First-principles data

## Sn_Ti in TiSi₂(131) (C54 phase, Si/Ti termination, site depth 0.6 Å), axis convention a < b < c, Sn relaxes away from the substitutional site
BEEF-vdW on rescaled rev-vdW-DF2 geometries results
remark: the same calculation in rev-vdW-DF2 missed its lab check on pure metals
substitution energy referenced to solid α-Sn and solid Ti: 2.38 eV
segregation energy relative to the equivalent site 4.6 Å below the surface (negative if this site is favored): -1.88 eV

## Sc filling a single Ni vacancy 3.8 Å beneath the δ-Ni₂Si(100) surface with Ni termination, cell edges b₀ < a₀ < c₀
BEEF-vdW on rescaled rev-vdW-DF2 geometries results
remark: the same calculation in rev-vdW-DF2 missed its lab check on pure metals; the clean slab may be magnetic; a whole plane shifted sideways, so it may depend on the slab's size
energy to replace one nickel atom with scandium, using solid scandium and ferromagnetic solid nickel as reservoirs: 0.74 eV

## single Rh_Si substitutional defect in the first atomic layer of tetragonal MoSi₂(110) with mixed Mo/Si termination
RPBE on rescaled rev-vdW-DF2 geometries results
remark: the same calculation in rev-vdW-DF2 missed its lab check on pure metals
substitution energy of Rh for Si relative to bulk Rh and bulk Si: -0.44 eV
segregation energy relative to the equivalent site 4.5 Å below the surface (negative if this site is favored): -2.86 eV

## substitutional Pd at the Mo site 2.4 Å below the Si-terminated Mo₃Si(110) surface
rev-vdW-DF2 results
remark: this method missed its lab check on pure metals
substitution energy of Pd for Mo relative to bulk Pd and bulk Mo: 0.87 eV
segregation energy relative to the equivalent site 4.1 Å below the surface (negative if this site is favored): -0.38 eV

## substitutional In at a site 2.5 Å below the Mo(111) surface
rev-vdW-DF2 results
remark: this method missed its lab check on pure metals
In-on-Mo defect formation energy E_f (chemical potentials: gas-phase InH₃ − 3/2 H₂ for In, elemental solid for Mo): -0.51 eV
segregation energy relative to the equivalent site 5.2 Å below the surface (negative if this site is favored): 0.12 eV

## Sb substituting for one Ti atom at a depth of 3.1 Å in Si/Ti-terminated TiSi(210), lattice parameters b < c < a
RPBE on rescaled rev-vdW-DF2 geometries results
remark: the same calculation in rev-vdW-DF2 missed its lab check on pure metals
Sb-on-Ti defect formation energy E_f (chemical potentials: gas-phase SbH₃ − 3/2 H₂ for Sb, elemental solid for Ti): 3.11 eV
segregation energy relative to the equivalent site 5.1 Å below the surface (negative if this site is favored): -0.72 eV

## Ta on W's site in amorphous Ta40W35Si25, mean over sites
DFT (r2SCAN) results
remark: not checked against measurements; a learned potential made the glass; only 2 sites gave a value
substitutional defect formation energy (bulk Ta and bulk W reservoirs): -0.32 eV

## substitutional Pd at the Si site 0.4 Å below the Sc-terminated ScSi(010) surface, lattice constants c < a < b
RPBE on rescaled rev-vdW-DF2 geometries results
remark: the same calculation in rev-vdW-DF2 missed its lab check on pure metals
substitution energy of Pd for Si relative to bulk Pd and bulk Si: 0.18 eV

## Zn-for-Ru substitution in amorphous Ru₅₀Ta₅₀, site-averaged
RPBE on r²SCAN geometries results
remark: not checked against measurements; a learned potential made the glass; only 2 sites gave a value
substitutional defect formation energy (bulk Zn and bulk Ru reservoirs): 0.26 eV

## Sn in place of one Ti atom 3.8 Å below the Si/Ti-terminated Ti5Si3(0001) surface
BEEF-vdW on rescaled rev-vdW-DF2 geometries results
remark: the same calculation in rev-vdW-DF2 missed its lab check on pure metals
substitution energy referenced to solid α-Sn and solid Ti: 2.86 eV

## Sn-for-Zr substitution in amorphous Ni₅₀Zr₅₀, site-averaged
DFT (r2SCAN) results
remark: not checked against measurements; a learned potential made the glass; only 2 sites gave a value
substitutional defect formation energy (bulk Sn and bulk Zr reservoirs): -0.64 eV

## Ir in place of one Al atom in the top plane of the Al-terminated Al3Ti(110) surface
r²SCAN+rVV10 on rescaled rev-vdW-DF2 geometries results
remark: the same calculation in rev-vdW-DF2 missed its lab check on pure metals
substitution energy of Ir for Al relative to bulk Ir and bulk Al: -0.11 eV
segregation energy relative to the equivalent site 5.4 Å below the surface (negative if this site is favored): 0.38 eV

## one Sc solute atom at a top-plane substitutional site of the Ru(101̄5) stepped surface
r²SCAN+rVV10 on rescaled rev-vdW-DF2 geometries results
remark: the same calculation in rev-vdW-DF2 missed its lab check on pure metals
substitution energy of Sc for Ru relative to bulk Sc and bulk Ru: -2.26 eV
segregation energy relative to the equivalent site 3.9 Å below the surface (negative if this site is favored): -1.69 eV

## Zn at one outermost-plane N site of the N-terminated ε-TaN(101̄1) slab, Zn does not stay on-site when relaxed
rev-vdW-DF2 results
remark: this method missed its lab check on pure metals; metastable, as the impurity lies lower away from the site
substitution energy E_sub, Zn on N site, μ_Zn = μ(bulk Zn), μ_N = μ(NH₃, gas) − 3/2 μ(H₂): 2.06 eV
segregation energy relative to the equivalent site 4.8 Å below the surface (negative if this site is favored): -5.38 eV

## single substitutional Sc impurity in the surface plane of Rh(110)
rev-vdW-DF2 results
remark: this method missed its lab check on pure metals
substitution energy of Sc for Rh relative to bulk Sc and bulk Rh: -3.04 eV

## one substitutional Co at a first-layer N site on TiN(100), Co does not stay on-site when relaxed
BEEF-vdW on rescaled rev-vdW-DF2 geometries results
remark: the same calculation in rev-vdW-DF2 missed its lab check on pure metals; a lower state may have been missed
substitution energy (Co taken from ferromagnetic solid Co, N returned to gaseous NH3 minus 3/2 H2): 2.98 eV